Simulation summary

| crystal | space group | theory | result |
|---|---|---|---|
| RbK₂PrV₂O₈ | P3̄m1 | r2SCAN shifted to the HSE06 gap | real part of the refractive index at 589 nm with the electric field perpendicular to c 1.83; refractive index at 589 nm for light polarized along c 1.90 |
| HfGeMoO₆ | P4₂nm | r2SCAN+U shifted to the HSE06 gap | real part of the refractive index at 589 nm with the electric field perpendicular to c 2.22; refractive index at 589 nm for light polarized along c 2.12 |
| HgAuSe | C2/m | r2SCAN+rVV10 shifted to the HSE06 gap | index of refraction for b-polarized light (589 nm) 3.39; principal refractive index at 589 nm (56° from a) 3.57; refractive index at 589 nm at 34° to the c axis 5.39 |
| Sr5Ti5O13 | P-1 | r2SCAN+U shifted to the HSE06 gap | refractive index at 589 nm for light polarized at 13° to b 2.18; principal refractive index at 589 nm (15° from a) 2.39; refractive index at 589 nm at 23° to the c axis 2.53 |
| CsSrScF6 | Imma | r2SCAN shifted to the HSE06 gap | refractive index at 589 nm for light polarized along a 1.45; index of refraction for b-polarized light (589 nm) 1.47; refractive index at 589 nm for light polarized along c 1.47 |
| K₂PdAt₄ | P4/mmm | r2SCAN+rVV10 shifted to the HSE06 gap | real part of the refractive index at 589 nm with the electric field perpendicular to c 2.79; refractive index at 589 nm for light polarized along c 1.89 |
| Ba₃B₂S₆ | C2/m | r2SCAN+rVV10 shifted to the HSE06 gap | principal refractive index at 589 nm (26° from a) 2.05; index of refraction for b-polarized light (589 nm) 2.33; refractive index at 589 nm at 14° to the c axis 2.34 |
| CrCmTeO₆ | P3̄1c | r2SCAN+U shifted to the HSE06 gap | real part of the refractive index at 589 nm with the electric field perpendicular to c 2.03; refractive index at 589 nm for light polarized along c 1.97 |
| SrPd(PO₄)₂ | C2/c | r2SCAN shifted to the HSE06 gap | principal refractive index at 589 nm (29° from a) 2.02; refractive index at 589 nm at 55° to the c axis 2.18; index of refraction for b-polarized light (589 nm) 2.19 |
| C₁₂H₁₅ClN₄O₃ | P1̄ | r2SCAN+rVV10 shifted to the HSE06 gap | principal refractive index at 589 nm (7° from a) 1.57; refractive index at 589 nm for light polarized at 28° to b 1.94; refractive index at 589 nm at 23° to the c axis 2.69 |
| Rb₂CuFe(CN)₆ | I4/mmm | r2SCAN shifted to the HSE06 gap | real part of the refractive index at 589 nm with the electric field perpendicular to c 1.72; refractive index at 589 nm for light polarized along c 1.68 |
| Tl2Ca2US6 | C2/m | r2SCAN+rVV10 shifted to the HSE06 gap | principal refractive index at 589 nm (5° from a) 2.55; index of refraction for b-polarized light (589 nm) 2.72; refractive index at 589 nm nearly normal to the ab plane 2.72 |
| C₁₈H₁₈N₂S₂ | Cc | r2SCAN+rVV10 shifted to the HSE06 gap | refractive index at 589 nm nearly normal to the ab plane 1.81; index of refraction for b-polarized light (589 nm) 1.90; principal refractive index at 589 nm (4° from a) 1.99 |
| Bi₄V₂O₁₁ | Cm | r2SCAN shifted to the HSE06 gap | principal refractive index at 589 nm (16° from a) 2.40; refractive index at 589 nm at 15° to the c axis 2.43; refractive index at 589 nm for light polarized at 3° to b 2.43 |
| C₁₂H₁₄Cl₂N₂Pd | P1̄ | r2SCAN+rVV10 shifted to the HSE06 gap | refractive index at 589 nm for light polarized at 39° to b 1.70; refractive index at 589 nm at 44° to the c axis 1.92; refractive index at 589 nm at 46° to the c axis 1.95 |
| CsCdUI₆ | P312 | r2SCAN+U shifted to the HSE06 gap | real part of the refractive index at 589 nm with the electric field perpendicular to c 2.10; refractive index at 589 nm for light polarized along c 1.94 |
| AgIrF5 | C2/c | r2SCAN shifted to the HSE06 gap | refractive index at 589 nm at 14° to the c axis 1.94; principal refractive index at 589 nm (12° from a) 2.28; index of refraction for b-polarized light (589 nm) 2.81 |
| Na2SeO3 | P21/c | r2SCAN shifted to the HSE06 gap | refractive index at 589 nm at 37° to the c axis 1.63; principal refractive index at 589 nm (35° from a) 1.78; index of refraction for b-polarized light (589 nm) 1.79 |
| TlCrGeSe₃ | P2₁/m | r2SCAN+rVV10 shifted to the HSE06 gap | refractive index at 589 nm at 34° to the c axis 3.60; principal refractive index at 589 nm (52° from a) 3.78; index of refraction for b-polarized light (589 nm) 4.64 |
| C₁₄H₁₆CdN₂O₆S | C2/c | r2SCAN+rVV10 shifted to the HSE06 gap | refractive index at 589 nm normal to the ab plane 1.61; index of refraction for b-polarized light (589 nm) 1.98; refractive index at 589 nm for light polarized along a 2.14 |
| Y₄O₄S₃ | Amm2 | r2SCAN shifted to the HSE06 gap | refractive index at 589 nm for light polarized along a 2.78; index of refraction for b-polarized light (589 nm) 2.25; refractive index at 589 nm for light polarized along c 2.15 |
| Ba3SrPtBi2 | Immm | r2SCAN shifted to the HSE06 gap + spin-orbit coupling | refractive index at 589 nm for light polarized along a 3.34; index of refraction for b-polarized light (589 nm) 3.30; refractive index at 589 nm for light polarized along c 2.78 |
| Ag₃OsI₂F₆ | C2/m | r2SCAN shifted to the HSE06 gap | refractive index at 589 nm at 14° to the c axis 2.08; index of refraction for b-polarized light (589 nm) 2.20; principal refractive index at 589 nm (16° from a) 2.28 |
| C₆H₄Cl₂CuN₂ | P2₁/c | r2SCAN+rVV10 shifted to the HSE06 gap | principal refractive index at 589 nm (3° from a) 1.66; refractive index at 589 nm nearly normal to the ab plane 1.82; index of refraction for b-polarized light (589 nm) 1.98 |